First-principles data

[HSE06] Cs2MnV2O6Cl2 (space group Cmm2): theoretical bandgap = 3.22 eV
[r2SCAN] Nb3V3Ir2 (space group Pmm2): ε_1 at 633 nm = -5.5, imaginary dielectric function ε_2(633 nm) = 40
[r2SCAN + spin-orbit coupling] C7H4Cu2N6 (space group P212121): energy separation of the spin-split valence bands = 0.00 meV, spin splitting of the conduction band = 0.00 meV
[r2SCAN] HgPu2O2 (space group I4/mmm): product of resistivity and electron mean free path along the least favourable axis = 88.6 ×10⁻¹⁶ Ω m²
[r2SCAN+U] zinc manganese oxide ZnMn11O16 (space group C222): principal EFG component V_zz at the Zn site = -1.45 ×10²¹ V/m², quadrupole asymmetry parameter for zinc = 0.11, Zn quadrupolar coupling magnitude = 4.29 MHz, highest Zn NQR frequency = 1.28 MHz
[r2SCAN+rVV10] Ba3As2 (space group I-42d): ab-plane hole mass = 0.68 mₑ, hole effective mass along the c axis = 1.7 mₑ
[r2SCAN+rVV10 shifted to the HSE06 gap] C13H22O3 (space group P21): E_onset (direct absorption, α = 1/μm) = 6.40 eV, theoretical E_onset − E_g = 0.04 eV, E_onset (direct absorption, α = 10/μm) = 7.39 eV, optical absorption coefficient for vertical transitions at a wavelength of 589 nm = 0.00 per μm, ideal solar cell efficiency for a 0.5 μm thick absorber with direct absorption only = 0.0 %
[r2SCAN] NaCuNpSe3 (space group Cmcm): conduction-band effective mass = 5.10 mₑ
[r2SCAN] Ba-Mg-Ag compound BaMgAg (space group Pnma): 5p orbital population per Ba atom (occupied states) = 6.0, band center ε_5p − E_F of occupied Ba states = -14.21 eV, 4d orbital population per Ag atom (occupied states) = 9.9, band center ε_4d − E_F of occupied Ag states = -5.01 eV
[r2SCAN] LaPd3Rh4O12 (space group Im-3): optical reflectivity R at 450 nm = 40 %, optical reflectivity R at 550 nm = 35 %, optical reflectivity R at 633 nm = 34 %, optical reflectivity R at 650 nm = 34 %
[r2SCAN+rVV10] titanium iridium selenide TiIrSe4 (space group C2/m): ε_1 at 633 nm = 6.7, imaginary dielectric function ε_2(633 nm) = 13
[r2SCAN] lanthanum yttrium manganese germanide LaYMn4Ge4 (space group P4/mmm): mean atomic volume = 18.9 A^3/atom